Y₄CBi₂ (space group I4/mmm), (001) surface plane by r²SCAN+rVV10 -> electron work function 2.69 eV
palmierite-type Ba₃Nb₂O₈ by r²SCAN0 -> computed band gap E_g 7.31 eV
Cs2MgSnTe4 (space group I-42m) by r²SCAN+rVV10 -> E_form -0.95 eV atom⁻¹
BaYCuS₃ (space group Cmcm) by r2SCAN -> shear modulus G 31 GPa, elastic modulus 79 GPa
HoB₆ (holmium hexaboride) (space group Pm3̄m), (211) surface plane by r2SCAN -> electron work function 4.49 eV [experiment: HoB6 (Pm-3m): work function = 3.42 eV (thermionic)]
CoCuAl3 (space group P3m1), (11-20) surface, no spin by r2SCAN -> electron work function 4.75 eV
ScSn2 (space group Cmcm) by Ziman's formula (on r²SCAN's electron-phonon coupling, with PBEsol's spin-orbit correction) -> d ln ρ_e-ph/dT at T = 300 K (r2SCAN, SOC-corrected where applicable) 0.353 % per K
Gd₃CuO₆ (space group P1̄) by r²SCAN+U -> B_0 141 GPa